Calculated properties

1. AgScGe₂ (P4/mmm): r2SCAN N(EF) 0.43 per eV per atom
2. Ga₃ZnMg₃ (C2/m): r2SCAN N(EF) 0.28 per eV per atom
3. LuNi2Ge2 (I4/mmm): r2SCAN N(EF) 0.59 per eV per atom
4. V4P2N (Pbam): r2SCAN N(EF) 0.62 per eV per atom
5. Ni₉Se₈ (Fm-3m): r2SCAN N(EF) 0.69 per eV per atom
6. FeSc₆ (Pnma): r2SCAN N(EF) 0.77 per eV per atom
7. SnPuNa₂Te₄ (P2/m): r2SCAN+rVV10 N(EF) 0.38 per eV per atom
8. CaSc4Te6 (Cmcm): r2SCAN+rVV10 N(EF) 0.46 per eV per atom
9. PtTa₃N (Cmcm): r2SCAN N(EF) 0.55 per eV per atom
10. ordered Mg₁.₅Zn₀.₅Pt (Pnma): r2SCAN N(EF) 0.30 per eV per atom
11. CaMg5Rh2 (Immm): r2SCAN N(EF) 0.41 per eV per atom
12. CoIr (Pmmn): r2SCAN N(EF) 1.07 per eV per atom